DFT results

When KTlCu$_{4}$Nb$_{2}$S$_{8}$ (No. 6) is calculated with DFT (LDA) (remark: doubtful), the hole effective mass (harmonic mean over directions) is 1.286 m0.
We ran DFT-HSE06 on MgHgZn$_{2}$TeSe$_{3}$ (No. 8) and found that its hole effective mass (harmonic mean over directions) is 0.301 m0, its Hill-averaged shear modulus G$_{H}$ is 20.78 GPa, its isotropic Young's modulus in the Voigt–Reuss–Hill (VRH) scheme is 54.94 GPa, its highest zone-center phonon frequency of the computed cell is 293.7 cm⁻¹, its energy relative to the composition-weighted average of MgHgZn$_{2}$Se$_{4}$ and MgHgZn$_{2}$Te$_{4}$ in their I$\bar{4}$2m forms is 10.26 meV/atom and its polycrystalline Poisson's ratio ν (Hill average) is 0.322.